| formula | symmetry | functional | formation energy [eV per atom] |
|---|---|---|---|
| La4SBr5 | C2/m | r2SCAN+rVV10 | -2.07 |
| Ta3FeRu4 | Pmmm | r2SCAN meta-GGA | -0.34 |
| V6PdPt | Pm-3 | r2SCAN meta-GGA | -0.33 |
| Mg4Pd2CuAg | R-3m | r2SCAN meta-GGA | -0.42 |
| WFe2Pt | I-4m2 | r2SCAN meta-GGA | -0.02 |
| Ag2ZnNiF6 | P-1 | r2SCAN+U | -1.95 |
| Y4IrGa3 | Pmm2 | r2SCAN meta-GGA | -0.77 |
| Ca2Ir2Pt | Immm | r2SCAN meta-GGA | -0.63 |
| KBiCrCl6 | C2/c | r2SCAN+U+rVV10 | -1.46 |
| C9H12N2O3S | P-1 | r2SCAN+rVV10 | -0.28 |
| VMo2 | C2/m | r2SCAN meta-GGA | -0.12 |
| Sr2YPt4Ga3 | P-4m2 | r2SCAN meta-GGA | -0.97 |